crystal, space group, system, theory, result
La2Ta2O7Cl2, P42/m, -, DFT-PBEsol, elastic shear modulus 38 GPa; elastic modulus (E) 98 GPa
ZrRh3Au2, P-3m1, compare: mixture, PBEsol against the same mixture relaxed again, PBEsol decomposition energy ΔE_decomp (compound minus competing-phase mixture) 28 meV/atom